DFT results

[HSE06 hybrid DFT] HfZrCN (P3m1), neutral Zr-on-Hf antisite (site 1 of 3), 36-atom cell: electronic density of states near the Fermi level (within about 0.4 eV) = 0.190 states/eV per atom
[r2SCAN meta-GGA] RhNi₃Ge₄ (Pm), neutral V_Ge defect (site 1 of 4), 32-site supercell: electronic density of states near the Fermi level (within about 0.4 eV) = 0.382 states/eV per atom